Na3Ag2AuF6 [C2/m], +1.6% biaxial strain in the (001) plane
functional: SevenNet-0 (machine-learned potential)
energy difference ΔE with respect to the unstrained lattice: 0.909 meV atom⁻¹
average in-plane stress (tensile positive): 0.498 GPa

ZrGeO4 [I41/a], +1.5% biaxial strain in the (001) plane
functional: GGA-PBEsol
energy difference ΔE with respect to the unstrained lattice: 6.591 meV atom⁻¹
average in-plane stress (tensile positive): 6.645 GPa

Li2O [Fm-3m], +2.4% uniaxial strain along [110], other dimensions held
functional: r²SCAN
energy difference ΔE with respect to the unstrained lattice: 1.569 meV atom⁻¹
uniaxial stress (+ tensile, − compressive): 4.253 GPa

Ca2LaNbO6 [R3, #146], -1% biaxial strain in the (0001) plane
functional: r2SCAN+rVV10
energy difference ΔE with respect to the unstrained lattice: 2.291 meV atom⁻¹
average in-plane stress (tensile positive): -2.583 GPa

CaPtN [P42/mmc], +1.5% biaxial strain in the (110) plane
functional: PET-MAD-S 1.6 (machine-learned potential)
energy difference ΔE with respect to the unstrained lattice: 2.359 meV atom⁻¹
average in-plane stress (tensile positive): 1.406 GPa

PdAl2 [Fm-3m], +2.4% biaxial strain in the (001) plane
functional: MEAM (force field)
energy difference ΔE with respect to the unstrained lattice: 6.234 meV atom⁻¹
average in-plane stress (tensile positive): 2.655 GPa

KAuSe2 [P4/mbm, #127], -1% biaxial strain in the (100) plane
functional: GGA-PBEsol
energy difference ΔE with respect to the unstrained lattice: 1.072 meV atom⁻¹
average in-plane stress (tensile positive): -0.640 GPa

PbCdSn2Te4 [P2/m, #10], -0.8% uniaxial strain along [001]
functional: HSE
energy difference ΔE with respect to the unstrained lattice: 0.310 meV atom⁻¹
uniaxial stress (+ tensile, − compressive): -0.386 GPa

CuAgGeS2Te [Cm, #8], +1.5% biaxial strain in the (010) plane
functional: N12
energy difference ΔE with respect to the unstrained lattice: 2.962 meV atom⁻¹
average in-plane stress (tensile positive): 1.597 GPa

La2Pt4ZnAg3 [C222, #21], -1% biaxial strain in the (100) plane
functional: SevenNet-l3i5 (machine-learned potential)
energy difference ΔE with respect to the unstrained lattice: 2.015 meV atom⁻¹
average in-plane stress (tensile positive): -1.562 GPa

TaNbCo2Si2 [P-4m2, #115], +0.75% biaxial strain in the (001) plane
functional: GGA-PBEsol
energy difference ΔE with respect to the unstrained lattice: 1.984 meV atom⁻¹
average in-plane stress (tensile positive): 2.934 GPa

cubic boron arsenide, +3.38% shear strain between [110] and [001]
functional: GFN1-xTB (tight binding)
energy difference ΔE with respect to the unstrained lattice: 7.162 meV atom⁻¹
shearing stress: 5.195 GPa

CuAgB2S4 [I-4, #82], +2.4% biaxial strain in the (100) plane
functional: r²SCAN
energy difference ΔE with respect to the unstrained lattice: 7.840 meV atom⁻¹
average in-plane stress (tensile positive): 3.406 GPa

macedonite (lead titanate), -1.2% uniaxial strain along [100]
functional: r²SCAN
energy difference ΔE with respect to the unstrained lattice: 0.433 meV atom⁻¹
uniaxial stress (+ tensile, − compressive): -1.282 GPa

HfTa2WO10 [P4mm], +1.8% shear strain between [110] and [001]
functional: r²SCAN
energy difference ΔE with respect to the unstrained lattice: 0.226 meV atom⁻¹
shearing stress: 0.298 GPa

Ba4N2HBr [R-3m, #166], +0.75% biaxial strain in the (0001) plane
functional: GGA-PBEsol
energy difference ΔE with respect to the unstrained lattice: 0.691 meV atom⁻¹
average in-plane stress (tensile positive): 0.573 GPa

K2NiF4-type dicalcium silicate [I4/mmm, #139], +0.8% uniaxial strain along [110]
functional: r²SCAN
energy difference ΔE with respect to the unstrained lattice: 0.641 meV atom⁻¹
uniaxial stress (+ tensile, − compressive): 2.397 GPa

BaZnGe [P63/mmc, #194], +0.8% biaxial strain in the (0001) plane
functional: MACE-MPA-0 (machine-learned potential)
energy difference ΔE with respect to the unstrained lattice: 1.014 meV atom⁻¹
average in-plane stress (tensile positive): 0.702 GPa

NaKInGaF6 [F-43m, #216], +3% shear strain between [001] and [110]
functional: GGA-PBEsol
energy difference ΔE with respect to the unstrained lattice: 0.469 meV atom⁻¹
shearing stress: 0.368 GPa

NiB (nickel monoboride) [Cmcm, #63], +1.5% shear strain between [010] and [100]
functional: MACE-MPA-0 (machine-learned potential)
energy difference ΔE with respect to the unstrained lattice: 0.691 meV atom⁻¹
shearing stress: 1.855 GPa

stannite Cu2ZnGeSe4 [I-42m], -3.6% uniaxial strain along [100]
functional: GGA-PBEsol
energy difference ΔE with respect to the unstrained lattice: 4.145 meV atom⁻¹
uniaxial stress (+ tensile, − compressive): -1.663 GPa

PtN2O2 [R-3m, #166], +4.5% biaxial strain in the (0001) plane, other dimensions held
functional: r2SCAN+D3(BJ)
energy difference ΔE with respect to the unstrained lattice: 39.94 meV atom⁻¹
average in-plane stress (tensile positive): 10.30 GPa

Hg4Se3Te [R3m], +1.2% biaxial strain in the (11-20) plane
functional: GGA-PBEsol
energy difference ΔE with respect to the unstrained lattice: 1.826 meV atom⁻¹
average in-plane stress (tensile positive): 0.840 GPa

SnGe5N8 [F-43m, #216], +1.6% biaxial strain in the (001) plane
functional: PET-MAD-S 1.6 (machine-learned potential)
energy difference ΔE with respect to the unstrained lattice: 5.258 meV atom⁻¹
average in-plane stress (tensile positive): 4.956 GPa

W3MoS3Se5 [P3m1], -1% biaxial strain in the (0001) plane
functional: r2SCAN+D3(BJ)
energy difference ΔE with respect to the unstrained lattice: 3.259 meV atom⁻¹
average in-plane stress (tensile positive): -2.721 GPa

MgAgCl3 [R-3, #148], +4.5% biaxial strain in the (0001) plane
functional: GGA-PBEsol
energy difference ΔE with respect to the unstrained lattice: 8.328 meV atom⁻¹
average in-plane stress (tensile positive): 2.719 GPa

anti-ThCr2Si2-type Gd2BiO2, +2% biaxial strain in the (001) plane
functional: CHGNet 0.3.0 (machine-learned potential)
energy difference ΔE with respect to the unstrained lattice: 6.653 meV atom⁻¹
average in-plane stress (tensile positive): 2.391 GPa

MoN2 [P-6m2], -1% biaxial strain in the (0001) plane
functional: B1WC
energy difference ΔE with respect to the unstrained lattice: 4.535 meV atom⁻¹
average in-plane stress (tensile positive): -7.442 GPa

L12 TiPd3 [Pm-3m], +3% uniaxial strain along [111]
functional: CHGNet 0.3.0 (machine-learned potential)
energy difference ΔE with respect to the unstrained lattice: 4.755 meV atom⁻¹
uniaxial stress (+ tensile, − compressive): 3.317 GPa

TiSnO4 [I-4m2, #119], +4.5% biaxial strain in the (001) plane, other dimensions held
functional: GGA-PBEsol
energy difference ΔE with respect to the unstrained lattice: 54.84 meV atom⁻¹
average in-plane stress (tensile positive): 13.85 GPa

Au3Cu [I4/mmm], -2.4% biaxial strain in the (100) plane
functional: EAM (force field)
energy difference ΔE with respect to the unstrained lattice: 3.542 meV atom⁻¹
average in-plane stress (tensile positive): -1.841 GPa

YScIn2N4 [P2/m, #10], +1.2% biaxial strain in the (001) plane
functional: TM
energy difference ΔE with respect to the unstrained lattice: 3.950 meV atom⁻¹
average in-plane stress (tensile positive): 4.390 GPa